Task: estimate the r2SCAN meta-GGA result for KNa2POS3 (space group Cm) (+4.5% biaxial strain in the (001) plane, other dimensions held) (remark: without LO-TO splitting).
Answer: highest zone-center phonon 1018 cm-1